Simulation summary

PET-OMAD-S (machine-learned potential) predicts that Al2CTe in I-42d (remark: without LO-TO splitting) has a maximum zone-center phonon frequency (no LO-TO splitting) of 718 1/cm.
HSE06 predicts that MnCo2Ge in Fm-3m (at 5 GPa) (remark: without LO-TO splitting) has a maximum zone-center phonon frequency (no LO-TO splitting) of 293 1/cm.
PBEsol gives Nb2RuAg in P4/mmm (using the Nb2RuNi cell parameters) (remark: without LO-TO splitting) a maximum zone-center phonon frequency (no LO-TO splitting) of 286 1/cm.
PBEsol gives PtRuCuAl in P4_2/mmc (remark: without LO-TO splitting) a maximum zone-center phonon frequency (no LO-TO splitting) of 375 1/cm.
MACE-MPA-0 (machine-learned potential) predicts that Sr2LaTaO6 in R-3 (remark: without LO-TO splitting) has a maximum zone-center phonon frequency (no LO-TO splitting) of 729 1/cm.
PET-OMat-S (machine-learned potential) predicts that SrMnCoP2 in I-4m2 (using the SrMnIrP2 cell parameters) (remark: without LO-TO splitting) has a maximum zone-center phonon frequency (no LO-TO splitting) of 367 1/cm.
r2SCAN gives Sr2FeO3 in Immm (remark: doubtful; without LO-TO splitting) a maximum zone-center phonon frequency (no LO-TO splitting) of 536 1/cm.
r2SCAN predicts that MgCuP in P4/nmm (remark: without LO-TO splitting) has a maximum zone-center phonon frequency (no LO-TO splitting) of 346 1/cm.